DFT results

According to r2SCAN with a full core hole, an O atom (neighbours Ga at 1.77 Å (which has 4 O), Ga at 1.86 Å (4 O), In at 2.10 Å (5 O); 3.3 Å from the defect) at an O vacancy (charge +2; the missing O was bonded to 1 In and 2 Ga; nearest metals Ga at 2.1 Å, In at 2.2 Å, Ga at 2.4 Å, Zn at 3.0 Å and Ga at 3.0 Å) in amorphous InGaZnO4 (cooled at 270 K/ps) (1 eV broadening, energy scale calibrated to ZnO's measured peak) (remark: not checked against measurements; a learned potential made the glass; includes a lasting rearrangement of the glass) has an O K-edge XAS peak cross-section (1st of 2 peaks) of 1.20 Mb and a cross section at the 2nd of 2 maxima in the O K-edge NEXAFS of 0.90 Mb.